Computed values

DyErAg2Te4 in Cmm2; r2SCAN+rVV10; formation energy from the elements: -1.07 eV atom⁻¹
La2Rh3Ir2B4 in Fmmm; r2SCAN; absorptive part ε2 of the interband dielectric function averaged from 800 to 2500 nm: 27